Computed values

gaseous MnCp(CO)2(PF3)
functional: PBE0-D3(BJ)
permanent electric dipole moment: 3.63 D
HOMO eigenvalue: -6.95 eV
calculated HOMO–LUMO gap: 6.32 eV
E_ZPVE: 301.6 kJ mol⁻¹
entropy at 298 K and standard pressure: 480 J/(mol K)
calculated harmonic wavenumber of the strongest IR absorption band: 2056 1/cm

gaseous Bi(OH)3, name: trihydroxobismuth
functional: ωB97M-V without VV10//ωB97X-D3(BJ)
net dipole moment: 1.08 D

gaseous [Mo(OEt)4]2
functional: PBE0-D3(BJ)
remark: a ground state's spin is unsure
permanent electric dipole moment: 0.22 D
HOMO eigenvalue: -4.96 eV
calculated HOMO–LUMO gap: 3.74 eV
E_ZPVE: 1482.5 kJ mol⁻¹
entropy at 298 K and standard pressure: 969 J/(mol K)
calculated harmonic wavenumber of the strongest IR absorption band: 1090 1/cm

gaseous SiH4
functional: ωB97X-D3(BJ)
net dipole moment: 0.00 D

gaseous AlH2(PH3), name: dihydrido(phosphine)aluminium
functional: ωB97M-V without VV10//ωB97X-D3(BJ)
net dipole moment: 3.69 D

gaseous NbCl4I
functional: ωB97X-D3(BJ)
net dipole moment: 0.60 D

gaseous Hf(HCOO)F3
functional: ωB97X-D3(BJ)
net dipole moment: 3.17 D

gaseous RhH2(acac), acac: acetylacetonate
functional: ωB97X-D3(BJ)
remark: a species has a lower, rearranged form
net dipole moment: 3.64 D

gaseous TiCp(OMe)2, name: (cyclopentadienyl)dimethoxotitanium
functional: ωB97M-V without VV10//ωB97X-D3(BJ)
net dipole moment: 1.05 D

gaseous AlBr2
functional: PBE0-D3(BJ)
permanent electric dipole moment: 1.31 D
HOMO eigenvalue: -6.55 eV
calculated HOMO–LUMO gap: 3.16 eV
E_ZPVE: 5.4 kJ mol⁻¹
entropy at 298 K and standard pressure: 312 J/(mol K)
calculated harmonic wavenumber of the strongest IR absorption band: 462 1/cm

gaseous [Zn(Me-amd)2]2, Me-amd: N,N'-dimethylacetamidinato
functional: PBE0-D3(BJ)
permanent electric dipole moment: 0.93 D
HOMO eigenvalue: -5.12 eV
calculated HOMO–LUMO gap: 4.81 eV
E_ZPVE: 1382.8 kJ mol⁻¹
entropy at 298 K and standard pressure: 918 J/(mol K)
calculated harmonic wavenumber of the strongest IR absorption band: 1636 1/cm

gaseous Zn(tmeda)(C3F5O2)(Et) (C3F5O2 has SMILES O=C([O-])C(F)(F)C(F)(F)F), from the crystal with space group P21/c, 4 formula units per primitive cell
functional: rev-vdW-DF2
permanent electric dipole moment (μ): 9.27 D
average zinc–oxygen bond length: 2.000 Å
average zinc–carbon bond length: 1.970 Å
average zinc–nitrogen bond length: 2.225 Å